{"compound": "N diffusion along the Σ3 (112)[1-10] symmetric tilt grain boundary in fcc Cu", "method": "PBEsol", "remark": "the same calculation in r2SCAN missed its lab check", "migration barrier of the interstitial N (along [1-10]) [eV]": 0.33}